First-principles data

ZnZr6N4 (Cmcm) was studied in r²SCAN+rVV10, where its formation enthalpy equals -1.57 eV per atom.

SrIn4 (I4/mmm, No. 139) was studied in r²SCAN+rVV10, where its formation enthalpy equals -0.40 eV per atom.

BaCu3Al2 (Cmcm, No. 63) was studied in r²SCAN, where its formation enthalpy equals -0.25 eV per atom.

Within r²SCAN+rVV10, Ca2YW2O8(AsO4) (I41/a, No. 88) is found to have a formation enthalpy of -2.84 eV per atom.

Mg2ZnSeS2 (Cmc21) was studied in r²SCAN+rVV10, where its formation enthalpy equals -1.36 eV per atom.

Within r²SCAN, ZrCuSiAs-type LaZnAsO is found to have a formation enthalpy of -2.09 eV per atom.

Within r²SCAN+rVV10, K3Cu3P2 (R-3m, No. 166) is found to have a formation enthalpy of -0.40 eV per atom.

SmPt3S4 (Pm-3n, No. 223) was studied in r²SCAN, where its formation enthalpy equals -1.02 eV per atom.

MnFeAl2 (Pmmm, No. 47) was studied in r²SCAN, where its formation enthalpy equals -0.26 eV per atom.

Within r²SCAN+rVV10, Ca2Pd2Sn (C2/c, No. 15) is found to have a formation enthalpy of -0.81 eV per atom.

LaMn2PN (Cmcm, No. 63) was studied in r²SCAN, where its formation enthalpy equals -1.10 eV per atom.

Within r²SCAN+rVV10, VSe2Br2 (P-1, No. 2) is found to have a formation enthalpy of -0.72 eV per atom.

Within r²SCAN, Cs3Ag3Bi2 (R-3m) is found to have a formation enthalpy of -0.34 eV per atom.

Y3Cu3Sb4 (P1, No. 1) (spin-unpolarized) was studied in r²SCAN+rVV10, where its formation enthalpy equals -0.63 eV per atom.

Ta2PtSe6 (P-31m, No. 162) was studied in r²SCAN+D4, where its formation enthalpy equals -0.64 eV per atom.

Within r²SCAN, V5Ga2B2C (R-3m, No. 166) is found to have a formation enthalpy of -0.49 eV per atom.